| formula | system | functional | remark | core-level Y 3d5/2 binding energy (from the vacuum level of the adsorbate-free surface, calibrated to one measured line) [eV] |
|---|---|---|---|---|
| bixbyite (Ia-3) Y2O3 with a hydroxylated (111) face carrying bridging OH at an areal density of 3.1 nm⁻² | surface Y atom (bonded to 5 O, and to Cl of the adsorbate; 1.5 Å below the adsorbate-free surface's top heavy atom) beside reacted MoO2Cl2 (split into ClMoO2 (on O and Y) and Cl (on Y)), adsorbed at an areal density of 0.52/nm² | HSE06 ΔSCF on r²SCAN+rVV10 geometries | its lab check passed, but had no case like this; its calibration, in a metal, may not carry over; other products may be lower; less sure for a transition metal in a compound | 160.52 |